Calculated properties

F6HgNa3 (R3) | BEEF-vdW (remark: doubtful: the average over energy may be far from the value at the Fermi level itself, and can even change the other way) | electronic density of states near the Fermi level (within about 0.2 eV) 1.051 states/eV per atom
PtRu (Pm-3m) | HSE06 | electronic density of states near the Fermi level (within about 0.2 eV) 0.865 states/eV per atom | mean Fermi velocity ⟨v_F⟩ 6.323 10⁵ m/s
AgGa2Pt2Zn2 (R-3m) | HSE12s | electronic density of states near the Fermi level (within about 0.2 eV) 0.242 states/eV per atom
AgC2InZr4 (P-6m2) | HSEsol | electronic density of states near the Fermi level (within about 0.2 eV) 0.496 states/eV per atom
CaMgAu2Sn (I-4m2) | r2SCAN | electronic density of states near the Fermi level (within about 0.2 eV) 0.512 states/eV per atom
CaC2-type yttrium dicarbide, -1% uniaxial strain along [110] | LDA+SOC | electronic density of states near the Fermi level (within about 0.2 eV) 0.263 states/eV per atom | mean Fermi velocity ⟨v_F⟩ 9.106 10⁵ m/s
TiAu2Cd (Fm-3m) | HSE12s | electronic density of states near the Fermi level (within about 0.2 eV) 0.451 states/eV per atom | mean Fermi velocity ⟨v_F⟩ 6.008 10⁵ m/s
MgRu4Zr (F-43m), +2% biaxial strain in the (001) plane | PBEsol | electronic density of states near the Fermi level (within about 0.2 eV) 1.128 states/eV per atom | strain energy per atom 5.646 meV per atom | average in-plane stress (tensile positive) 2.991 GPa
HfS3Te3Zr2 (Cm) | LDA | electronic density of states near the Fermi level (within about 0.2 eV) 0.189 states/eV per atom
HfCo4Pt (F-43m) | LAK | electronic density of states near the Fermi level (within about 0.2 eV) 1.024 states/eV per atom | spin polarization near E_F -51.89 % | maximum local spin moment 1.967 μ_B
CaSiZn (I4_1md) | r2SCAN+D3(BJ)-ATM+SOC | electronic density of states near the Fermi level (within about 0.2 eV) 0.389 states/eV per atom
CoFeNi2 (P4/mmm), -1% biaxial strain in the (001) plane | SCAN | electronic density of states near the Fermi level (within about 0.2 eV) 0.500 states/eV per atom | mean Fermi velocity ⟨v_F⟩ 4.559 10⁵ m/s | spin polarization near E_F -44.23 % | maximum local spin moment 2.982 μ_B